First-principles data

DFT-r2SCAN run on InGaWO₆ (No. 163) finished: ε_inf = 4.92, ionic contribution to the dielectric constant = 24.1, optical refractive index = 2.22, birefringence = 0.188, below-bandgap Fresnel reflectance = 0.143, electronic polarizability αe = 13.8 Å³ per formula unit